Computed values

| formula | space group | case | theory | remark | result |
|---|---|---|---|---|---|
| ZrB$_{2}$ (zirconium diboride) | P6/mmm, No. 191 | Cl at a vacancy trap on the B sublattice, Cl with 3 B and 6 Zr neighbors, incl. B vacancy formation, μ_Cl from HCl with H$_{2}$ as product, μ_B from pure B | r2SCAN | not checked against measurements | energy of solution ΔE$_{sol}$ (ZPE not included) 8.84 eV; solution energy E$_{sol}$ including zero-point energy 8.83 eV |
| MoP (molybdenum phosphide) | P$\bar{6}$m2, No. 187 | Ta$_\text{Mo}$ center | r2SCAN | not checked against measurements | Ta impurity formation energy, referenced to bulk Ta and bulk Mo -0.36 eV |